DFT results

r2SCAN + spin-orbit coupling + Boltzmann transport with a constant mean free path predicts that Bi$_{2}$Pt$_{3}$Se$_{2}$ (space group I2$_{1}$3) (crystal structure from r2SCAN) (remark: the same calculation in r2SCAN missed its lab check) has an ordinary R$_{H}$ at 295 K (low-field limit, negative if electron-like) of -5.05 ×10⁻¹⁰ m³/C.